First-principles data

crystal & system & theory & remark & result \\
\hline
melt-quenched amorphous InGaZnO$_{4}$ (quench rate 3 K/ps) & O atom (bonded to 1 In, 2 Ga and 1 Zn; 3.07 Å from the defect) at interstitial H (charge -1; as H on metal; nearest metals In at 1.8 Å, Ga at 1.9 Å, Ga at 2.5 Å, Ga at 2.8 Å and In at 3.8 Å) & HSE06 on r2SCAN geometries & such values missed their lab check; a learned potential made the glass; usually not the lowest form at this charge; includes a lasting rearrangement of the glass & quadrupole coupling C_Q of ¹⁷O -2.55 MHz \\
In-Ga-Zn oxide (amorphous, 1:3:6 metal atomic ratio) & O atom (bonded to 1 In, 1 Ga and 1 Zn at 1.85 to 2.12 Å), non-defective cell, melt-quench realization 3 & DFT-r2SCAN & such values missed their lab check; a learned potential made the glass & quadrupole coupling C_Q of ¹⁷O 5.68 MHz; field-gradient asymmetry η 0.60 \\
In-Ga-Zn oxide (amorphous, 4:2:3 metal atomic ratio) & O atom (bonded to 4 In; 3.84 Å from the defect) at interstitial H (charge -1; as a hydroxyl; nearest metals Zn at 2.4 Å, In at 2.6 Å, In at 2.6 Å, In at 3.0 Å and In at 3.0 Å) & LAK on r2SCAN geometries & such values missed their lab check; a learned potential made the glass; it may ionize in a larger cell; metals trap two of the electrons, and in HSE06 such forms are almost never as stable as charge +1; includes a lasting rearrangement of the glass & quadrupole coupling C_Q of ¹⁷O 2.45 MHz \\
amorphous In-Ga-Zn oxide (In:Ga:Zn = 5:1:3) & O atom (bonded to 1 In, 1 Ga and 1 Zn; 3.44 Å from the defect) at interstitial H (charge -1; as H on metal; nearest metals Zn at 1.7 Å, Zn at 1.8 Å, Zn at 1.9 Å, In at 3.3 Å and In at 3.3 Å) & HSE06 on r2SCAN geometries & such values missed their lab check; a learned potential made the glass; usually not the lowest form at this charge & quadrupole coupling C_Q of ¹⁷O 4.96 MHz \\
In-Ga-Zn oxide (amorphous, 3:1:2 metal atomic ratio) & O atom (bonded to 3 In and 1 Ga at 1.90 to 2.33 Å), non-defective cell, melt-quench realization 5 & LAK on r2SCAN geometries & such values missed their lab check; a learned potential made the glass & quadrupole coupling C_Q of ¹⁷O -1.88 MHz \\
a-Ga-Zn-O (cation ratio Ga:Zn = 5:1) & O atom (neighbours Ga at 1.84 Å (which has 4 O), Ga at 1.91 Å (3 O), Ga at 1.96 Å (5 O); 3.35 Å from the defect) at an O vacancy holding one H (charge -1; as H on metal; the missing O was bonded to 3 Ga; nearest metals Ga at 1.6 Å, Ga at 1.8 Å, Ga at 2.1 Å, Ga at 3.4 Å and Ga at 3.4 Å) & DFT-r2SCAN & such values missed their lab check; a learned potential made the glass; metals trap two of the electrons, and in HSE06 such forms are almost never as stable as charge +1 & quadrupole coupling C_Q of ¹⁷O 5.14 MHz; field-gradient asymmetry η 0.32 \\
a-In-Zn-O (cation ratio In:Zn = 1:2) & O atom (bonded to 2 In and 2 Zn; 3.67 Å from the defect) at interstitial H (charge +1; as a hydroxyl; nearest metals Zn at 2.5 Å, In at 2.5 Å, In at 2.7 Å, In at 2.7 Å and In at 2.8 Å) & LAK on r2SCAN geometries & such values missed their lab check; a learned potential made the glass & quadrupole coupling C_Q of ¹⁷O 2.67 MHz \\
In-Ga-Zn oxide (amorphous, 2:2:1 metal atomic ratio) & O atom (bonded to 1 In and 2 Ga; 2.80 Å from the defect) at interstitial H (charge +1; as a hydroxyl; nearest metals Ga at 2.5 Å, Ga at 2.5 Å, In at 2.6 Å, Ga at 2.7 Å and In at 3.1 Å) & LAK on r2SCAN geometries & such values missed their lab check; a learned potential made the glass & quadrupole coupling C_Q of ¹⁷O 4.74 MHz \\
In-Ga-Zn oxide (amorphous, 2:1:1 metal atomic ratio) & O atom (bonded to 2 In and 1 Ga; 2.60 Å from the defect) at an O vacancy holding one H (charge -1; as H on metal; the missing O was bonded to 1 In, 1 Ga and 2 Zn; nearest metals In at 1.8 Å, Zn at 2.0 Å, Zn at 2.3 Å, Ga at 2.7 Å and Ga at 3.5 Å) & HSE06 on r2SCAN geometries & such values missed their lab check; a learned potential made the glass; it may ionize in a larger cell; metals trap two of the electrons, and in HSE06 such forms are almost never as stable as charge +1; the sign means little, as η is near 1 & quadrupole coupling C_Q of ¹⁷O -3.56 MHz \\
In-Ga-Zn oxide (amorphous, 1:2:1 metal atomic ratio) & O atom (bonded to 1 In, 1 Ga and 2 Zn; 2.55 Å from the defect) at interstitial H (charge -1; as H on metal; nearest metals Zn at 1.7 Å, Ga at 1.9 Å, Ga at 2.5 Å, Ga at 2.8 Å and Zn at 3.1 Å) & LAK on r2SCAN geometries & such values missed their lab check; a learned potential made the glass; usually not the lowest form at this charge; includes a lasting rearrangement of the glass & quadrupole coupling C_Q of ¹⁷O 1.04 MHz \\
In-Ga-Zn oxide (amorphous, 2:1:2 metal atomic ratio) & O atom (bonded to 1 In and 2 Zn; 3.18 Å from the defect) at an O vacancy (charge 0; the missing O was bonded to 2 In and 2 Zn; nearest metals Zn at 1.8 Å, In at 1.9 Å, Zn at 2.2 Å, In at 2.5 Å and In at 2.9 Å) & DFT-r2SCAN & such values missed their lab check; a learned potential made the glass; it may ionize in a larger cell & quadrupole coupling C_Q of ¹⁷O 2.32 MHz; field-gradient asymmetry η 0.86 \\
a-Ga-Zn-O (cation ratio Ga:Zn = 2:1) & O atom (bonded to 2 Ga and 1 Zn; 3.31 Å from the defect) at an O vacancy holding two H (charge 0; as two H on metals; the missing O was bonded to 3 Ga; nearest metals Ga at 1.9 Å, Ga at 2.0 Å, Ga at 2.4 Å, Ga at 3.3 Å and Ga at 3.4 Å) & LAK on r2SCAN geometries & such values missed their lab check; a learned potential made the glass; the sign means little, as η is near 1 & quadrupole coupling C_Q of ¹⁷O 3.73 MHz \\
In-Ga-Zn oxide (amorphous, 5:1:6 metal atomic ratio) & O atom (bonded to 2 Ga and 1 Zn; 2.92 Å from the defect) at an O vacancy (charge +2; the missing O was bonded to 2 In and 2 Zn; nearest metals Zn at 1.9 Å, In at 2.2 Å, In at 2.3 Å, Zn at 2.6 Å and Ga at 3.2 Å) & DFT-r2SCAN & such values missed their lab check; a learned potential made the glass & quadrupole coupling C_Q of ¹⁷O 5.83 MHz; field-gradient asymmetry η 0.10 \\
a-In-Ga-O (cation ratio In:Ga = 1:5) & O atom (bonded to 3 Ga at 1.87 to 1.92 Å), non-defective cell, melt-quench realization 2 & LAK on r2SCAN geometries & such values missed their lab check; a learned potential made the glass & quadrupole coupling C_Q of ¹⁷O 6.65 MHz \\
a-In-Zn-O (cation ratio In:Zn = 1:1) & O atom (bonded to 3 In and 1 Zn; 2.73 Å from the defect) at an O vacancy (charge +2; the missing O was bonded to 3 In and 1 Zn; nearest metals Zn at 2.1 Å, In at 2.4 Å, In at 2.6 Å, In at 2.7 Å and Zn at 2.8 Å) & DFT-r2SCAN & such values missed their lab check; a learned potential made the glass & quadrupole coupling C_Q of ¹⁷O 2.89 MHz; field-gradient asymmetry η 0.67 \\
a-In-Ga-O (cation ratio In:Ga = 1:1) & O atom (bonded to 1 In and 2 Ga at 1.79 to 2.06 Å), non-defective cell, melt-quench realization 2 & r2SCAN with semicore states & such values missed their lab check; a learned potential made the glass & quadrupole coupling C_Q of ¹⁷O 4.92 MHz \\
In-Ga-Zn oxide (amorphous, 1:3:2 metal atomic ratio) & O atom (bonded to 1 In, 1 Ga and 1 Zn; to 2 In, 1 Ga and 1 Zn without the defect; 1.43 Å from the defect) at interstitial H (charge -1; as a hydroxyl; nearest metals Ga at 2.4 Å, Ga at 2.4 Å, In at 2.6 Å, In at 2.6 Å and Ga at 3.0 Å) & DFT-r2SCAN & such values missed their lab check; a learned potential made the glass; it may ionize in a larger cell; metals trap two of the electrons, and in HSE06 such forms are almost never as stable as charge +1 & quadrupole coupling C_Q of ¹⁷O -1.89 MHz; field-gradient asymmetry η 0.59 \\
glassy In$_{2}$O$_{3}$ & O atom (bonded to 4 In at 2.09 to 2.22 Å), non-defective cell, melt-quench realization 4 & LAK on r2SCAN geometries & such values missed their lab check; a learned potential made the glass & quadrupole coupling C_Q of ¹⁷O 2.50 MHz \\
In-Ga-Zn oxide (amorphous, 1:1:2 metal atomic ratio) & O atom (bonded to 1 In and 2 Zn; 3.68 Å from the defect) at an O vacancy (charge 0; the missing O was bonded to 1 Ga and 2 Zn; nearest metals Ga at 1.5 Å, Zn at 1.6 Å, Zn at 2.0 Å, Zn at 3.5 Å and Zn at 3.6 Å) & HSE06 on r2SCAN geometries & such values missed their lab check; a learned potential made the glass & quadrupole coupling C_Q of ¹⁷O 2.70 MHz \\
In-Ga-Zn oxide (amorphous, 1:1:4 metal atomic ratio) & O atom (bonded to 4 Zn at 1.92 to 2.06 Å), non-defective cell, melt-quench realization 3 & LAK on r2SCAN geometries & such values missed their lab check; a learned potential made the glass; the sign means little, as η is near 1 & quadrupole coupling C_Q of ¹⁷O -2.50 MHz \\